Within WC, the (010) surface of orthorhombic Ga5P2AsSb2 (No. 44) (8.1 Å thick film) is found to have an electron affinity of 4.01 eV.
Zr2Ag (I4/mmm) was studied in DFT (LDA), where its density of states within about 0.4 eV of the Fermi level equals 0.792 states/eV per atom.
Ni3Fe (P4/nmm) was studied in hybrid DFT (HSE06), where its density of states within about 0.2 eV of the Fermi level equals 0.515 states/eV per atom, its spin polarisation near the Fermi level equals -60.68 % and its largest spin moment on one atom equals 3.083 μB. In experiments on Ni3Fe (Cu3Au type, Pm-3m), the ordered moment is 2.97 μB (for Fe, ordered, neutron diffraction).
Within hybrid DFT (HSE06), a neutral Rh vacancy in TaRh2Ni (P4/mmm) (32-atom cell) is found to have a density of states within about 0.4 eV of the Fermi level of 0.467 states/eV per atom.
The (110) surface of Sc3Se2S2 (C2/m) (3.5 Å film) was studied in DFT (PBEsol), where its work function equals 4.18 eV.
B(N) in WC-type WN (12.5% B doping) was studied in LAK, where its density of states within about 0.4 eV of the Fermi level equals 0.447 states/eV per atom.
Within DFT (r2SCAN), a neutral Sc-on-Y antisite in YSc2O4 (Cmcm) (42-atom cell) is found to have a density of states within about 0.4 eV of the Fermi level of 0.234 states/eV per atom.
Within r2SCAN+rVV10, rhombohedral Pt2NiAl4 (No. 166) is found to have a formation energy of -0.92 eV per atom.